DFT results

* ScHCl [R$\bar{3}$m], holes: HSE06 with spin–orbit coupling Seebeck coefficient at 900 K (doping 1e+18 per cm³) -33 μV/K, Seebeck coefficient at 900 K (doping 1e+19 per cm³) -32 μV/K, Seebeck coefficient at 900 K (doping 1e+20 per cm³) -27 μV/K, Seebeck coefficient at 900 K (doping 1e+21 per cm³) 22 μV/K
* orthorhombic NiLi$_2$O$_2$, holes: HSE06 with spin–orbit coupling Seebeck coefficient at 900 K (doping 1e+18 per cm³) 882 μV/K, Seebeck coefficient at 900 K (doping 1e+19 per cm³) 684 μV/K, Seebeck coefficient at 900 K (doping 1e+20 per cm³) 486 μV/K, Seebeck coefficient at 900 K (doping 1e+21 per cm³) 290 μV/K